Computed values

formula; space group; case; method; result; measured
Lu2PbC (lutetium lead carbide); P6_3/mmc; -; DFT (r2SCAN); calculated band gap 0.0 eV; -
PbF2 (lead fluoride); P6_3mc; -; hybrid DFT (HSE06); "calculated least direct gap 5.92 eV; density 7.71 g/cm³; energy above competing phases 55 meV/atom"; "PbF2 (CaF2 type, Fm-3m): band gap 5.0 eV (approximate); PbF2 (phase not stated): density 8.24 g/cm³ (298 K)"
Li3Cr2O5 (lithium chromium oxide); P1; -; r²SCANh; "band gap by r2SCANh 1.29 eV; excess of the least direct gap over the band gap by r2SCANh 0.05 eV"; -
ReOsIr2 intermetallic; Cmcm; non-spin-polarized; DFT (PBE); "density 21.85 g/cm³; cohesive energy 7.89 eV/atom; states at Fermi level 0.64 per eV per atom"; -
Li2Ni2TeO6; Cm; -; r²SCAN+U; "largest atomic moment 1.68 μB; magnetisation 0.00 T; lead of parallel spins over the best other order -4 meV per magnetic atom"; -
valentinite (Sb2O3); -; -; DFT (PBE); net moment 0.0 μB/atom; -
Sr2FeO3Br; I4mm; -; r²SCAN+U+rVV10; "density 4.75 g/cm³; energy above competing phases 63 meV/atom"; -
PdPt2I6 (palladium platinum iodide); P-1; -; hybrid DFT (HSE06); calculated band gap 1.4 eV; -